Calculated properties

According to rev-vdW-DF2, an adlayer of atomic F on Al-terminated Al3Ta(110) (1.4 nm² cell) (remark: not checked against measurements) has a mean formation energy per adsorbate (0.7 per nm², against F2(g)) of -4.40 eV, a mean formation energy per adsorbate (4.3 per nm², against F2(g)) of -4.42 eV, a mean formation energy per adsorbate (6.5 per nm², against F2(g)) of -4.40 eV and a mean formation energy per adsorbate (8.6 per nm², against F2(g)) of -4.39 eV.
According to rev-vdW-DF2, C adatom layer on the (211) face of rhodium (1.07 nm² cell) (remark: the surface itself rearranges; lies above a mixture of thinner and denser layers in rev-vdW-DF2) has a mean formation energy per adsorbate (15.0 per nm², against CH4(g) and H2(g)) of 2.00 eV.